silver tin telluride (Ag2SnTe3) (Cmc2_1, orthorhombic)
functional: r2SCAN+rVV10
electron band mass: 0.07 m_e

Ba3CrSn2O9 (C2/m)
functional: r2SCAN+U
elastic constant C11: 302 GPa
elastic constant C12: 92.8 GPa
elastic constant C13: 85.8 GPa
elastic constant C22: 311 GPa
elastic constant C23: 88.8 GPa
elastic constant C33: 312 GPa

Ba8In3Ga2 (Cmmm)
functional: DFT-r2SCAN
magnetic moment: 0.2 μB/atom

silver nickel tin sulfide (AgNiSnS4) (Imma, orthorhombic)
functional: DFT-r2SCAN
bare plasma frequency ωpl: 1.45 eV
vF,rms: 2.46 ×10⁵ m/s
ρλ: 63.4 ×10⁻¹⁶ Ω m²
lowest plasma frequency ωp: 1.25 eV
ωp,max: 1.61 eV
figure of merit ρλ along the optimal transport axis: 56.2 ×10⁻¹⁶ Ω m²